First-principles data

PET-OMAD-S (machine-learned potential) run on MgZn2SSe2 [I-4m2], +2% biaxial strain in the (100) plane finished: volume per atom = 23 A^3/atom
HISS+SOC run on Pb4SSe2Te [P2/m] (remark: doubtful: the gap is so narrow that the bands may be crossed or inverted) finished: theoretical energy band gap = 0.1 eV